First-principles data

CrGeVO$_6$ in P4$_2$nm, at T = 600 K
functional: r2SCAN+U
phononic part of the thermal conductivity: 5.2 W/mK
isotopically pure κ$_{ph}$: 5.2 W/mK
κ$_{lat}$ (grain size 100 nm): 4.4 W/mK
lattice thermal diffusivity: 1.3 mm²/s
isochoric heat capacity per unit volume: 3.89 MJ/(m³ K)
heat-capacity-weighted anharmonic linewidth-to-frequency ratio in percent: 4.6

YHfSbO6 in P-31c, at 600 K
functional: r2SCAN
lattice thermal conductivity along the a axis: 4.6 W/mK
lattice thermal conductivity κ$_l$ in the b direction: 4.6 W/mK
lattice part of the thermal conductivity along c: 3.4 W/mK

PbAs$_2$O$_4$ (lead arsenite) in P2$_1$/c, at T = 300 K
functional: r2SCAN
phononic part of the thermal conductivity: 1.0 W/mK
isotopically pure κ$_{ph}$: 1.0 W/mK
κ$_{lat}$ (grain size 100 nm): 0.85 W/mK
lattice thermal diffusivity: 0.55 mm²/s
isochoric heat capacity per unit volume: 1.89 MJ/(m³ K)
heat-capacity-weighted anharmonic linewidth-to-frequency ratio in percent: 3.1

PtGeSe4 in C2/m, at 300 K
functional: r2SCAN+rVV10
phononic part of the thermal conductivity: 15 W/mK
isotopically pure κ$_{ph}$: 15 W/mK
κ$_{lat}$ (grain size 100 nm): 8.3 W/mK
lattice thermal diffusivity: 8.4 mm²/s
isochoric heat capacity per unit volume: 1.76 MJ/(m³ K)
heat-capacity-weighted anharmonic linewidth-to-frequency ratio in percent: 0.64

Rb$_2$Zr$_3$OF$_{12}$ in R$\bar{3}$m, at T = 300 K
functional: r2SCAN
phononic part of the thermal conductivity: 1.3 W/mK
isotopically pure κ$_{ph}$: 1.3 W/mK
κ$_{lat}$ (grain size 100 nm): 1.2 W/mK
lattice thermal diffusivity: 0.53 mm²/s
isochoric heat capacity per unit volume: 2.43 MJ/(m³ K)
heat-capacity-weighted anharmonic linewidth-to-frequency ratio in percent: 3.3

YPaSe$_4$ in C2/m, at T = 300 K
functional: r2SCAN+rVV10
phononic part of the thermal conductivity: 6.5 W/mK
isotopically pure κ$_{ph}$: 6.6 W/mK
κ$_{lat}$ (grain size 100 nm): 3.7 W/mK
lattice thermal diffusivity: 4.9 mm²/s
isochoric heat capacity per unit volume: 1.32 MJ/(m³ K)
heat-capacity-weighted anharmonic linewidth-to-frequency ratio in percent: 0.96

BaTb$_2$PdO$_5$ in P4/mbm, at T = 300 K
functional: r2SCAN
phononic part of the thermal conductivity: 3.3 W/mK
isotopically pure κ$_{ph}$: 3.3 W/mK
κ$_{lat}$ (grain size 100 nm): 2.7 W/mK
lattice thermal diffusivity: 1.3 mm²/s
isochoric heat capacity per unit volume: 2.48 MJ/(m³ K)
heat-capacity-weighted anharmonic linewidth-to-frequency ratio in percent: 2.9

RhSeF in P3m1, at T = 300 K
functional: r2SCAN+rVV10
lattice thermal conductivity along the a axis: 26 W/mK
lattice thermal conductivity κ$_l$ in the b direction: 26 W/mK
lattice part of the thermal conductivity along c: 3.0 W/mK

BaGa$_4$O$_7$ in Pmn2$_1$, at T = 600 K
functional: r2SCAN
phononic part of the thermal conductivity: 0.97 W/mK
isotopically pure κ$_{ph}$: 0.98 W/mK
κ$_{lat}$ (grain size 100 nm): 0.94 W/mK
lattice thermal diffusivity: 0.36 mm²/s
isochoric heat capacity per unit volume: 2.67 MJ/(m³ K)
heat-capacity-weighted anharmonic linewidth-to-frequency ratio in percent: 6.6

Mo$_2$Ga$_2$C in P6$_3$/mmc, at T = 600 K
functional: r2SCAN
remark: metallic, and in good metals electrons carry most of the heat; by r2SCAN, their part is 27 W/(m K) at 300 K; the lattice part leaves out scattering by electrons, so may be too high
lattice thermal conductivity along the a axis: 4.3 W/mK
lattice thermal conductivity κ$_l$ in the b direction: 4.3 W/mK
lattice part of the thermal conductivity along c: 3.3 W/mK

sphalerite-type cadmium selenide, at T = 300 K
functional: r2SCAN+rVV10
phononic part of the thermal conductivity: 7.1 W/mK
isotopically pure κ$_{ph}$: 7.3 W/mK
κ$_{lat}$ (grain size 100 nm): 3.3 W/mK
lattice thermal diffusivity: 5.0 mm²/s
isochoric heat capacity per unit volume: 1.41 MJ/(m³ K)
heat-capacity-weighted anharmonic linewidth-to-frequency ratio in percent: 2.6
measured: CdSe (P63mc): thermal conductivity 0.063 W/(cm K) (300 K)

La(H$_2$PO$_2$)$_3$ (lanthanum hypophosphite) in P$\bar{1}$, at T = 300 K
functional: r2SCAN
lattice thermal conductivity along the a axis: 1.5 W/mK
lattice thermal conductivity κ$_l$ in the b direction: 1.4 W/mK
lattice part of the thermal conductivity along c: 1.3 W/mK